Simulation summary

- CdTe (cadmium telluride), (H_i + P_Te) complex, defect charge 0, point group C3v: HSE06 at r²SCAN's lattice (remark: the structure may be metastable in r2SCAN) H-P bond distance at the defect in the 64-site cell with one k-point 1.425 Å
- beta-silicon nitride, (H_i + Ti_Si) complex, N↑ − N↓ equivalent to 1 μB at q = 0 and 0 μB at q = -1, higher-lying local minimum at q = 0: HISS (remark: a lower electronic state was found; one vibration describes it poorly; such barriers missed their lab check, and real ones can be far lower) E_b,n (classical, CC diagram, q = 0 before capture) 0.01 eV, ΔE_b for e⁻ capture (Marcus), initial charge state 0 0.03 eV, classical activation energy for hole capture at charge -1, from the CC diagram 0.10 eV, Marcus barrier for valence-band hole capture by the -1 charge state 0.01 eV
- SnS-type SnSiSSe monolayer with Si and S on top and Sn and Se on the bottom, initialized with a polar distortion and relaxed: HSE06 on r²SCAN+rVV10 geometries (remark: not checked against measurements; another form is lower than the polar one) calculated energy band gap 1.25 eV
- amorphous GeS2, one N2 molecule, at one cell's lowest site, centred 3.03 Å from the nearest atom of the undisturbed glass, closest contact N to S 3.17 Å: PBE0-D3(BJ) on r²SCAN+rVV10 geometries (remark: not checked against measurements; a learned potential made the glass) solution energy (relative to the free gas, negative if bound) -0.14 eV
- Mn_Mo–H_ad complex in free-standing monolayer 2H-MoSe2: HSE06 hybrid DFT (remark: the defect holds the carrier little better than the perfect sheet does; such values missed their lab check) (-/2-) thermodynamic transition level above the valence band edge 2.32 eV, (-/2-) thermodynamic transition level below the conduction band edge -0.35 eV, CTL (-1/-2) w.r.t. vacuum -3.40 eV
- MoS2 (molybdenum disulfide), primary Mo recoil, 2H phase, one run with a 42.8 eV PKA bonded to 6 S atoms, 150-atom cell at 0 K, r2SCAN+rVV10 lattice constants, PKA launched ~3° off [-1010] and 38° from the vector to a bonded neighbour, aimed 1.5 Å wide of the S atom 1.9 Å in front: r²SCAN molecular dynamics number of displaced atoms remaining (interstitial, off-site or antisite) 2, number of same-species replacements 0.00, final distance of the primary recoil atom from its original lattice site 3.2 Å
- rutile tin dioxide (space group P42/mnm, no. 136), N_O, q = -1, C2v: RPBE at r²SCAN's lattice average distance between the defect N atom and 3 neighboring Sn atoms 2.010 Å
- HfZrO4 (space group Pc), Mg on Hf's site next to N on O's site, polar orthorhombic phase, Hf and Zr in alternate (001) planes, charge -1, at a 3-fold site of O, C1 symmetry, local vibrational mode: the only one, mainly a stretch of O-N: RPBE at r²SCAN's lattice (remark: its lab check passed, but had no case like this; may lie within the host's longitudinal optical band) harmonic vibrational wavenumber 788 cm-1
- gas-phase ion-pair formation e⁻ + Ni(MeCp)H → NiH⁺ + MeCp⁻ + e⁻: CCSD(T)//ωB97X-D3(BJ) (remark: not checked against measurements) thermochemical threshold at 0 K 10.05 eV
- monoclinic hafnium oxide, (F_O + Ca_Hf) complex, q = -1, 3-fold coordinated O site, host O–Hf bond lengths 2.04–2.14 Å: r2SCAN meta-GGA (remark: such values missed their lab check) initial-state ΔBE(O 1s) vs. defect-free crystal (single atom at r = 3.3 Å from defect center) -0.11 eV, initial-state O 1s ΔBE referenced to the defect-free host (1 atom, distance to defect center 3.4 Å, algebraic minimum over 2 nonequivalent sites at that distance) -0.51 eV, initial-state O 1s core-level shift (CLS, binding-energy scale) from pristine bulk for one atom in the shell 3.4 Å from the defect center, higher in value of the shell's 2 site classes -0.14 eV, initial-state ΔBE(O 1s) vs. defect-free crystal (single atom at r = 3.5 Å from defect center) -0.15 eV, ΔE_B(O 1s) relative to the perfect crystal (initial state, mean of 2 atoms 3.6 Å from the defect centre) -0.08 eV
- bilayer of ZrSSe (Se-Zr-S from the bottom) on ZrSSe (S-Zr-Se from the bottom) midway between AbC AcB and AbC BaC stacking, anion positions in capital letters, lowest atomic plane first: r²SCAN+rVV10 (remark: not checked against measurements) ΔE vs. AbC AcB stacking 13.24 meV per unit cell, vertical distance between the nearest atomic planes of adjacent layers 3.255 Å
- Hf2Si2O5N2 in the amorphous state, reaction Si-O + NH3 → Si-NH2 + H-O of one molecule with one Si-O bond, lowest identified by screening such bonds: r²SCAN on r²SCAN+rVV10 geometries (remark: barely checked against measurements; a learned potential made the glass; probably about 0.2 eV too low, to judge by coupled cluster on molecules; the search is unsure in glasses with a metal) transition-state energy relative to the gas-phase molecule and pristine glass 0.79 eV
- amorphous In-Ga-Zn-O (In:Ga:Zn = 3:2:1), Zn atom (bonded to 4 O; 3.56 Å from the defect) at an O vacancy (charge 0; the missing O was bonded to 3 In and 1 Zn; nearest metals In at 1.9 Å, Zn at 1.9 Å, In at 2.1 Å, In at 3.2 Å and Zn at 3.5 Å): r2SCAN meta-GGA (remark: not checked against measurements; a learned potential made the glass; it may ionize in a larger cell; with the core hole its sign may differ) initial-state Zn 1s core-level shift (CLS) from the mean Zn binding energy in the defect-free film 0.06 eV, ΔE_B(Zn 1s, initial state) with respect to the same site in the defect-free cell -0.04 eV
- the gas-phase protolysis ReCl5 + CH3OH → Re(CH3O)Cl4 + HCl: r²SCAN-D4//ωB97X-D3(BJ) (remark: the same calculation in ωB97M-V missed its lab check on transition metals' reaction enthalpies; strong spin-orbit coupling is left out) Δ_rH(298 K) -29.4 kJ/mol
- near-interface V_N, SiO2 on the polar faces of Al0.25Ga0.75N, 5.9 Å into the Al0.25Ga0.75N from interface 2, the N face, (000-1), of Al0.25Ga0.75N against SiO2, total charge +1, reaction: the N vacancy + H2 → 2 H on its cations: r2SCAN meta-GGA (remark: one path at one site in one model; the H2 is bound to the site; a doubtful saddle; no saddle lies above both ends; not checked against measurements) activation energy for the reverse reaction, E_a,r 2.18 eV
- hydroxylated bixbyite In2O3(111) (3.4 bridging OH nm⁻²), reaction O-H* + SiH2(NEt2)2 → O-SiH2(NEt2)* + HNEt2 (first ligand exchange), 1.78 nm² surface cell: r²SCAN+rVV10 (remark: this method missed its lab check on barriers; no saddle was found; the barrier from the intact adsorbed state is unknown) ΔE‡ (from the start of the path) 0.00 eV, maximum uphill energy along the full pathway through desorption, from any state to any later one 0.26 eV
- TaN (space group P-62m), C trapped at a vacancy of Ta, the lowest of the inequivalent Ta sites, C next to 1 N, host N displaced off the lattice sites, including the vacancy's formation, C taken from CH4 with release of H2, removed Ta referred to the pure element: RPBE on rescaled r²SCAN geometries (remark: not checked against measurements; a site further from the vacancy may bind it more) energy of solution ΔE_sol (ZPE not included) 6.60 eV, energy of solution corrected for zero-point vibrations using r2SCAN frequencies 6.08 eV
- α-germanium telluride (space group R3m, no. 160), N_Te: r²SCAN+rVV10 shortest N–Ge separation, defect charge -3 1.90 Å, off-centre displacement of the N atom at charge -3 1.20 Å
- Mg at the coincidence boundary between Ru (0001) and 3C-SiC (111) terminated by Si, 1 solute per 0.76 nm², 4:3 surface unit cell match, twist angle 30°, SiC strain 1.4% and 1.4%: r2SCAN meta-GGA (remark: this method missed its lab check; an idealized interface, with no sites tried inside the SiC; includes a transfer of charge that parted faces wouldn't have) Rice-Wang embrittlement energy per solute atom, signed negative for embrittlers and positive for cohesion enhancers, solute ending up on the SiC fracture surface -0.49 eV, areal change in work of separation caused by the solute (negative if embrittling), solute on the SiC fracture surface -0.10 J/m2
- the aqueous oxidation of the Si-Si bond of Si(OH)3-Si(SiH3)2GeH3 (a cluster model of SiGe) by peracetic acid, 3 further explicit waters, etchant at 1 mol/L, multistep oxidation: ωB97M-V/C-PCM//B3LYP-D4 (remark: this method missed its lab check; the change with temperature is unreliable) base-10 logarithm of the per-bond Eyring rate in s⁻¹ at 80 °C and an etchant concentration of 1 mol L⁻¹ -0.4
- interstitial Pb solute atom in hydrogen-containing amorphous silicon nitride (SiN:H, 20% H), in charge state +4, E_F = (E_VBM + E_CBM)/2, averaged over the most favourable site per cell: PBEsol on r²SCAN geometries (remark: not checked against measurements; the glass is a bond-switching model; the guest binds to a flaw of the glass in some cells) solution energy with respect to elemental bulk Pb 6.73 eV, dissolution energy with respect to a free Pb atom 3.38 eV
- GaAs (gallium arsenide), Ta_Ga, q = +2, n_def = 1 × 10²⁰ cm⁻³, no scattering by free carriers: PBEsol (partly with r²SCAN force constants) + T-matrix and Boltzmann transport (remark: the same calculation in r2SCAN missed its lab check on dopants that give free carriers; the defect's scattering is probably a little low; from a small supercell, whose images affect the defect strongly) relative reduction in κ_ph (300 K) 52 %, increase in inverse thermal conductivity at 300 K 31 m K/kW
- surface reaction SiH3CH3_ad → SiH2CH3_ad + H_ad on Si-terminated NbSi2(10-12) in the presence of 6.5 coadsorbed Br per nm², surface cell area 1.53 nm²: rev-vdW-DF2 (remark: this method missed its lab check on clean surfaces' barriers; the surface itself rearranges; an adsorbed state may be short-lived) E_a from the adsorbed reactant 0.65 eV
- ordered Mg0.75Cd0.25Te (space group P-43m, no. 215), Li_Cd, atomically ordered alloy, each species in equilibrium with its pure elemental phase: r²SCAN+rVV10 with HSE06 band edges (remark: not checked against measurements) defect formation enthalpy with the Fermi energy at midgap -0.51 eV, stable charge state q at midgap E_F -1 e